{"formula": "alpha-Al2O3", "case": "interstitial hydrogen paired with a substitutional zinc impurity at the aluminum site (H_i–Zn_Al), charge +1, spin 1/2, about C1 symmetry, nucleus: Al with 6 O at 1.84 to 1.95 Å, 1.93 Å from the atom with the most spin", "xc": "PBEsol on HSE06 geometries", "net spin on the atom (in its Voronoi cell) [electrons]": -0.003}
{"formula": "the reaction Mo(CH2CHCH2)Cp(CO)2* → Mo(cyclo[CCHCHCHCH])(CH2CHCH2)(CO)2* + H* on Mo(110) precovered with 4.6 NH per nm²", "case": "1.75 nm² cell", "xc": "harmonic transition-state theory on optB88-vdW//rev-vdW-DF2", "remark": "the same calculation in rev-vdW-DF2 missed its lab check on clean surfaces' barriers; the barrier may be too high, as the path starts above the reactants' lowest state; may be too fast, as any rise to the separated fragments isn't counted", "log10 of the forward rate constant in s⁻¹ (200 °C)": -2.8, "log10 of the forward rate constant in s⁻¹ (300 °C)": -0.1, "log10 of the forward rate constant in s⁻¹ (400 °C)": 1.9, "log10 of the reaction probability per collision from the gas (300 °C, if the layer doesn't block it)": 0.0}
{"formula": "antiferrodistortive SrTiO3", "case": "substitutional technetium impurity at the titanium site (TcTi), charge +2, spin 1/2, about C1 symmetry, nucleus: Tc with 6 O at 1.82 to 1.98 Å, part of the defect and with the most spin", "xc": "PBEsol on HSE06 geometries", "remark": "some of the distortion may be the host's own", "net spin on the atom (in its Voronoi cell) [electrons]": 0.591}
{"formula": "As2Se3 in non-crystalline form", "case": "one He atom, saddle point at a single cell's diffusion bottleneck, whose center is 2.32 Å from the closest atom of the guest-free glass, closest contact d(He–As) = 2.68 Å", "xc": "r²SCAN+rVV10", "remark": "a learned potential made the glass", "harmonic wavenumber of the guest with the glass held still (highest mode) [cm-1]": 380, "harmonic wavenumber of the guest with the glass held still (2nd highest mode) [cm-1]": 300}
{"formula": "Ruddlesden-Popper Sr5Ti4O13 with 2 Ca for Sr in 2 formula units", "case": "lowest arrangement found, stress-free, space group Cc, the ideal Ruddlesden-Popper cell's axes a ≤ b, single domain at 0 K and fixed strain", "xc": "r²SCAN+rVV10 with PBEsol's Born charges and ε∞", "remark": "this method missed its lab check; functionals disagree over twofold along one direction; the cell is polar, so this may be a frozen ferroelectric's response", "lowest principal static permittivity": 48.9, "middle principal static permittivity": 249, "highest principal static permittivity": 280}
{"formula": "t-KNbO3(001) (space group P4mm) between Ru-terminated RuAl(001) electrodes in short circuit", "case": "16 cation planes thick, ending in NbO2 below and KO above, CsCl-type RuAl strained to fit the film, abrupt single-domain model, at the bottom electrode", "xc": "r²SCAN+rVV10", "remark": "this method missed its lab check; the electrode is strained by up to 5.8%; sensitive to the k-mesh; carriers spilled into the film in r2SCAN+rVV10, so barriers and fields reflect a pinned band edge, not the interface; includes any change in the interface's bonding", "change in the electron barrier on polarization switching (pointing away from the electrode minus toward it) [eV]": 0.87, "effective screening length [Å]": 0.136}
{"formula": "additional Cl atom in a-W2C", "case": "individual cell, minimum-energy site, local environment: W at 2.36, 2.37, 2.45, 2.50 Å", "xc": "r2SCAN meta-GGA", "remark": "a most stable site has a host atom moved to another place, and a lower one may have been missed; a learned potential made the glass", "vibrational frequency of Cl in the fixed host (lowest of three modes) [cm⁻¹]": 227, "vibrational frequency of Cl in the fixed host (middle of three modes) [cm⁻¹]": 292, "vibrational frequency of Cl in the fixed host (highest of three modes) [cm⁻¹]": 422}
{"formula": "Al2SbAs", "sg": "P-4m2", "case": "bismuth substituting for aluminum, an ordered alloy", "xc": "HSE06 hybrid DFT", "emission width at 300 K (electron capture at charge +1) [eV]": 0.21}
{"formula": "bare Si0.5Ge0.5(100), with buckled dimers (p(2×2))", "case": "F atom (bonded to Si of the surface) of reacted BF3 (split into BF2 (on Ge) and F (on Si)), coverage 0.82 per nm²", "xc": "r²SCAN ΔSCF on r²SCAN+rVV10 geometries", "remark": "its lab check passed, but had no case like this; one random arrangement of the alloy; other products may be lower", "core-level F 1s binding energy (from the vacuum level of the adsorbate-free surface, calibrated to one measured line) [eV]": 690.36}
{"formula": "rutile-phase TiO2 containing 2 In and 1 Mo in place of Ti atoms per 16 formula units", "case": "most stable arrangement identified, P1 cell fully relaxed at 0 GPa", "xc": "r²SCAN+rVV10", "remark": "not checked against measurements; the rutile cell can't hold a distortion that may lower it", "largest displacement of O from its ideal site [Å]": 0.22}
{"formula": "amorphous indium zinc oxide with an atomic In:Zn ratio of 1:1", "case": "Zn atom (bonded to 4 O at 1.92 to 2.06 Å), pristine structure from quench run 6", "xc": "LAK on r²SCAN geometries", "remark": "such values missed their lab check; a learned potential made the glass", "quadrupole coupling C_Q of ⁶⁷Zn [MHz]": 21.5}
{"formula": "H2 on fluorinated bixbyite In2O3(111) (3.4 bridging F/nm²)", "case": "molecularly adsorbed at 0.56 per nm²", "xc": "r²SCAN+rVV10", "deformation energy of the surface [eV]": 0.00, "deformation energy of the adsorbate [eV]": 0.00, "interaction energy of the deformed adsorbate and surface [eV]": -0.15, "nonlocal dispersion term of the adsorption energy [eV]": -0.05, "zero-point energy change on adsorption [eV]": 0.08, "highest harmonic wavenumber of the adsorbate [cm-1]": 4273}
{"formula": "GaN", "case": "substitutional cadmium impurity at the gallium site paired with a substitutional aluminum impurity at the gallium site (CdGa–AlGa), charge -1, atom: Cd with 4 N at 2.18 to 2.19 Å, part of the defect", "xc": "HSE06 ΔSCF on r²SCAN geometries", "remark": "such values missed their lab check, which had only other elements", "core-level Cd 3d binding-energy shift (relative to Cd on Ga's site at charge -1) [eV]": 0.03}
{"formula": "O-site vacancy in amorphous quaternary In–W–Zn–O, In:W:Zn = 3:1:2", "case": "4 sites averaged, 1 In and 1 Zn around the O site, EF at the conduction band minimum, chemical potential referenced to ½O2", "xc": "HSE06 hybrid DFT", "remark": "a learned potential made the glass; not checked against measurements; single trapped electrons weren't searched, and may be lower in hybrids", "formation energy (charge +2) [eV]": 3.56}
{"formula": "ordered Hf0.5Zr0.5O2", "sg": "No. 7", "case": "substitutional lanthanum impurity at the zirconium site paired with a substitutional aluminum impurity at the hafnium site (LaZr–AlHf), polar orthorhombic phase, Hf and Zr in alternate (001) planes, charge -1, spin 1/2, about C1 symmetry, nucleus: Al with 5 O at 1.84 to 1.98 Å, part of the defect, 1.87 Å from the atom with the most spin", "xc": "PBEsol on HSE06 geometries", "remark": "this charge is never the stable one", "quadrupole coupling eQVzz/h of ²⁷Al [MHz]": 3.17, "net spin on the atom (in its Voronoi cell) [electrons]": -0.003}
{"formula": "the aqueous cleavage of the Si-O bond of SiF3-OSiH3 (a cluster model of SiO2) by OH⁻", "case": "2 further explicit waters, etchant at 1 mol/L, an alternative to the lowest path found, associative path", "xc": "ωB97M-V/SMD//B3LYP-D4", "remark": "this method missed its lab check; rough, as a constrained structure stands in for a saddle", "Gibbs energy barrier at 25 °C (largest rise from the reactants or any minimum reached first) [kJ/mol]": 80.2}
{"formula": "tetragonal (P42/nmc) Hf0.5Zr0.5O2 with La on 12.5% of the cation sites and Mo on 6.25% of the cation sites", "case": "stress-free, one quasi-random Hf13Zr13La4Mo2O64 cell", "xc": "r²SCAN+rVV10", "remark": "the tetragonal cell is distorted, and is tetragonal only on average", "density [g/cm³]": 7.775, "effective polar phonon frequency [cm-1]": 225}
{"formula": "germanium atom replacing ruthenium at the Σ3 [1-10](111) symmetric tilt grain boundary in RuAl of CsCl type", "case": "area per solute atom of 0.62 nm²", "xc": "DFT (PBEsol)", "remark": "not checked against measurements; may depend strongly on the coverage; the fracture surfaces are metastable", "Rice-Wang change in the work of separation per solute atom (negative if embrittling) (solute at its most stable site on either fracture surface) [eV]": -2.73}
{"formula": "WSe2", "case": "selenium recoil atom, 2H polytype, coordinated by 3 W, 150-atom supercell, T = 0 K, r2SCAN+rVV10 lattice parameters, recoil direction about 3° from [10-10] and 65° from the direction to a bonded neighbor, impact parameter 1.5 Å with the W atom 3.9 Å ahead", "xc": "r²SCAN molecular dynamics", "greatest kinetic energy of any other atom (after a recoil of 24.8 eV) [eV]": 4.4, "greatest kinetic energy of any other atom (after a recoil of 29.7 eV) [eV]": 5.4, "greatest kinetic energy of any other atom (after a recoil of 35.7 eV) [eV]": 6.5, "greatest kinetic energy of any other atom (after a recoil of 42.8 eV) [eV]": 7.3, "greatest kinetic energy of any other atom (after a recoil of 46.9 eV) [eV]": 7.8, "greatest kinetic energy of any other atom (after a recoil of 51.4 eV) [eV]": 8.1}
{"formula": "MoF5 adsorbed on Si-terminated tetragonal MoSi2(112) precovered with 6.5 CH3 per nm²", "case": "1.24 nm² of surface per periodic cell", "xc": "optB88-vdW//rev-vdW-DF2", "remark": "the layer has a lower arrangement that the search missed; may include a further rebuilding of the surface; a rough estimate, and no saddle", "energy to press the molecule through the layer, relative to the gas [eV]": -0.08}
{"formula": "amorphous indium gallium oxide with an atomic In:Ga ratio of 1:2", "case": "Ga atom (bonded to 5 O at 1.86 to 2.09 Å), pristine structure from quench run 4", "xc": "r²SCAN with semicore states", "remark": "such values missed their lab check; a learned potential made the glass", "quadrupole coupling C_Q of ⁷¹Ga [MHz]": 15.9}
{"formula": "reaction ZrCpCl3* + Al(CH3)3* → Al(CH3)3Cl* + ZrCpCl2* on Al-terminated D023-ZrAl3(110)", "xc": "rev-vdW-DF2", "remark": "this method puts whole depositions too far uphill", "reaction energy (each species adsorbed separately) [eV]": 0.19}
{"formula": "SiCl4* scission to SiCl3* + Cl* on Si-terminated IrSi (011) (axis convention b < a < c) precovered by 5.1 F nm⁻²", "case": "1.57 nm² of surface per periodic cell", "xc": "optB88-vdW//rev-vdW-DF2", "remark": "the same calculation in rev-vdW-DF2 missed its lab check on clean surfaces' barriers; the barrier may be too high, as the path starts above the reactants' lowest state; the surface itself rearranges; the layer rearranges into a higher form than its reference, and a lower one may exist", "activation barrier from the adsorbed reactant [eV]": 1.95, "energy of the transition state relative to the gas-phase reactant [eV]": 1.32, "energy of the transition state less that on the clean surface, both relative to the gas [eV]": 0.98}
{"formula": "surface reaction *HF → *F + *H on the Ru(0001) surface already carrying 11.8 fluorine atoms per nm²", "case": "1.02 nm² of surface per periodic cell", "xc": "harmonic transition-state theory on rev-vdW-DF2", "remark": "this method missed its lab check on clean surfaces' barriers; an adsorbed state may be short-lived", "log10 of the forward rate constant in s⁻¹ (200 °C)": -4.0, "log10 of the forward rate constant in s⁻¹ (300 °C)": -0.9, "log10 of the forward rate constant in s⁻¹ (400 °C)": 1.2}
{"formula": "a-InGaZnO4 (low density, 5.24 g/cc)", "case": "hydroxyl's O at interstitial H (charge -1; with two electrons trapped on metals)", "xc": "LAK ΔSCF on r²SCAN geometries", "remark": "a learned potential made the glass; without the cell's charged background, about 0.2 eV higher per unit of positive charge; some sites may ionize in a larger cell; some sites aren't minima in HSE06; most sites include a lasting rearrangement of the glass; most sites are probably less stable than at charge +1", "core-level O 1s binding-energy shift (relative to its element's mean in the defect-free film, mean over the 7 sites where it's bonded to 1 In and 1 Zn) [eV]": 0.90, "core-level O 1s binding-energy shift (relative to its element's mean in the defect-free film, mean over the 4 sites where it's bonded to 1 In and 2 Zn) [eV]": 1.36}
{"formula": "(111) face of bare platinum", "case": "ordered monolayer of the alkyne C14H26 (R-C≡CH → RCC* + ½ H2, R = dodecyl)", "xc": "r²SCAN+rVV10 on rev-vdW-DF2 geometries", "remark": "not checked against measurements; a small difference, which magnifies errors", "reaction energy per added molecule (on going from 3.75 to 4.28 per nm², negative if favourable) [eV]": -2.3, "reaction energy per added molecule (on going from 4.28 to 5.00 per nm², negative if favourable) [eV]": -2.4}
{"formula": "rs-AlN doped with 2.08 cation% Hf and 2.08 anion% C", "case": "stress-free, Al47HfCN47 SQS supercell, one configuration", "xc": "DFT-LDA", "remark": "not checked against measurements", "lattice constant a [Å]": 4.031}
{"formula": "reaction Hf(MeCp)2(NH)* → Hf(MeCp)(NH)* + (MeCp)* on Hf/N-terminated HfN(100)", "xc": "harmonic transition-state theory on RPBE//rev-vdW-DF2", "remark": "an adsorbate's ring lies on the surface, and has nearly left its metal", "log10 of the forward rate constant in s⁻¹ (200 °C)": 13.0, "log10 of the forward rate constant in s⁻¹ (300 °C)": 13.1, "log10 of the forward rate constant in s⁻¹ (400 °C)": 13.1}
{"formula": "α-cristobalite SiO2(101) with 4.9 single silanols per nm²", "case": "reaction O-WCl5* + NH3 → O-WCl4(NH2)* + HCl (co-reactant's ligand exchange; following O-H* + WCl6 → O-WCl5* + HCl; the grafted W is bonded to one O of the surface), 1.63 nm² cell", "xc": "HSE06-D3(BJ)//r²SCAN+rVV10 with a ωB97M-V cluster correction", "remark": "not checked against measurements", "adsorption energy before reaction (negative if bound) [eV]": -0.61, "reaction energy (from the separated reactants to the separated products) [eV]": -0.25, "reaction energy (from the separated reactants to the adsorbed products, before desorption) [eV]": -0.50, "desorption energy of the gaseous product [eV]": 0.25}
{"formula": "rutile SnO2", "sg": "P42/mnm", "case": "Cr on Sn's site, charge +1, spin 1/2, about D2h symmetry, nucleus: Sn with 6 O at 2.04 to 2.12 Å, 3.17 Å from the atom with the most spin, mean of 2 alike", "xc": "DD-PBE0 on HSE06 geometries", "remark": "the ground state is unsure", "net spin on the atom (in its Voronoi cell) [electrons]": 0.010}
{"formula": "Hf0.25Zr0.75O2 (polar orthorhombic Pca2₁) doped with Sr on 6.25% of the cation sublattice and charge-balanced by vacancies on 3.12% of O sites", "case": "zero external stress, single Zr23Hf7Sr2O62 SQS cell, lowest-lying free (unconstrained) switching path found, 32-f.u. cell", "xc": "DFT-LDA", "remark": "not checked against measurements", "switching barrier [meV per formula unit]": 23.5}
{"formula": "an O vacancy near the interface of SiO2 on the polar faces of Al0.25Ga0.75N", "case": "4.1 Å into the amorphous SiO2 from interface 2, the N face, (000-1), of Al0.25Ga0.75N against SiO2, at a site bonded to 2 Si", "xc": "HSE06 hybrid DFT", "remark": "one site in one model; this method missed its lab check", "transition level above valence band of Al0.25Ga0.75N (+2/0) [eV]": 1.13, "transition level below conduction band of Al0.25Ga0.75N (+2/0) [eV]": 2.59, "transition level above valence band of amorphous SiO2 (+2/0) [eV]": 1.97, "transition level below conduction band of amorphous SiO2 (+2/0) [eV]": 5.51}